Calculated properties

crystal  space group  system  theory  net unpaired spin inside the atomic Voronoi polyhedron [electrons]
monoclinic hafnium(IV) oxide  -  substitutional Si on the Hf site complexed with substitutional Si on the Hf site, charge +1, spin 1/2, about C1 symmetry, nucleus: Si with 5 O at 1.70 to 1.89 Å, part of the defect, 1.75 Å from the atom with the most spin  DD-PBE0 on HSE06 geometries  -0.006
4H-SiC  P63mc  Si on C's site next to vanadium (V, which isn't a vacancy) on Si's site, 4H polytype, charge -1, spin 1, on the quasi-cubic site of C and the quasi-cubic site of Si, about C3v symmetry, nucleus: Si with 4 C at 1.83 to 1.94 Å and 1 V at 2.64 Å, 2.64 Å from the atom with the most spin, mean of 3 alike  r2SCAN on HSE06 geometries  0.029